Calculated properties

At the transition-state theory on rev-vdW-DF2//r2SCAN+rVV10 (no better than guessing on published processes) level, the initial uptake of tricarbonyl(2,3-dimethylbutadiene)ruthenium with no inhibitor on bare Ru(0001) versus amorphous HfO2 with 6.7 OH per nm² (precursor at 10 Pa) (remark: this method missed its lab check on sticking probabilities; first steps on ideal surfaces, not a film's selectivity; one patch of a glass that a learned potential made; this approach missed its lab check on selectivity; uptake on HfO2 may be too low; uptake on Ru(0001) may be too high) shows a log10 of the ratio of the uptake rate on Ru(0001) to that on HfO2 at 150 °C of 17.1, a log10 of the ratio of the uptake rate on Ru(0001) to that on HfO2 at 250 °C of 14.9 and a log10 of the ratio of the uptake rate on Ru(0001) to that on HfO2 at 350 °C of 13.3.